When an O atom (bonded to 1 In, 1 Ga and 1 Zn at 1.86 to 2.11 Å) in InGaZnO$_{4}$ in the amorphous phase (quenched, defect-free, sample ID 8) is calculated with r2SCAN (remark: such values missed their lab check; a learned potential made the glass), the electric quadrupole coupling constant C_Q of the O-17 nucleus is 4.37 MHz and the electric-field-gradient (EFG) asymmetry η is 0.73. When an O atom (bonded to 2 In and 2 Ga; 3.09 Å from the defect) at interstitial H (charge -1; as H on metal; nearest metals In at 1.8 Å, Ga at 2.1 Å, In at 2.3 Å, Ga at 3.3 Å and In at 3.4 Å) in amorphous In-Ga-O with In:Ga = 1:1 is calculated with r2SCAN (remark: such values missed their lab check; a learned potential made the glass; usually not the lowest form at this charge), the electric quadrupole coupling constant C_Q of the O-17 nucleus is -1.56 MHz and the electric-field-gradient (EFG) asymmetry η is 0.52. When an O atom (bonded to 1 Ga and 3 Zn; 2.94 Å from the defect) at interstitial H (charge -1; as H on metal; nearest metals Zn at 1.7 Å, Zn at 1.8 Å, Zn at 2.6 Å, Zn at 3.3 Å and Zn at 3.3 Å) in amorphous Ga-Zn-O with Ga:Zn = 1:5 is calculated with r2SCAN (remark: such values missed their lab check; a learned potential made the glass; usually not the lowest form at this charge), the electric quadrupole coupling constant C_Q of the O-17 nucleus is -3.17 MHz and the electric-field-gradient (EFG) asymmetry η is 0.17. When an O atom (bonded to 4 In; 3.99 Å from the defect) at interstitial H (charge -1; as a hydroxyl; nearest metals In at 2.3 Å, In at 2.7 Å, Zn at 2.8 Å, In at 2.8 Å and Zn at 3.0 Å) in amorphous In-Zn-O with In:Zn = 1:1 is calculated with HSE06 on r²SCAN geometries (remark: such values missed their lab check; a learned potential made the glass; it may ionize in a larger cell; metals trap two of the electrons, and in HSE06 such forms are almost never as stable as charge +1; includes a lasting rearrangement of the glass), the electric quadrupole coupling constant C_Q of the O-17 nucleus is 2.88 MHz.